DFT results

TaPt5 (C2/m), (010) surface, 7.8 Å film by mBEEF (remark: doubtful: it includes the strain energy of another functional's geometry) => surface energy γ 2.39 J m⁻²
intermetallic MgTiAu4(110) surface (P4/mmm, tetragonal), 7.2-Å-thick slab by r2SCAN => surface energy γ 1.08 J m⁻²
PdAl (P213), (110) surface, 10.3 Å film by MACE-MPA-0 (machine-learned potential) => surface energy γ 1.58 J m⁻²
Hf2Co6B (hafnium cobalt boride) (Fm-3m, cubic), (111) slab, 12.9-Å-thick slab by PBEsol => surface energy γ 2.83 J m⁻²